DFT results

formula	space group	theory	result
C10H11BrO2	P21	r²SCAN+rVV10	m_e* at 3° from c 3.1 m_e; electron mass in a direction 3° away from the perpendicular to the b–c plane 5.7 m_e; m_e*[010] 12 m_e
AgNpO2(SeO3)	P-1	DFT (r2SCAN)	m_e* at 2° from c 5.9 m_e
SrTmIO6	P-31c	DFT (r2SCAN)	ab-plane effective electron mass 0.63 m_e; electron effective mass m_e* along the c direction 0.93 m_e
Rb3MnF5	I4/mcm	r²SCAN+U	ab-plane effective electron mass 0.57 m_e; electron effective mass m_e* along the c direction 0.55 m_e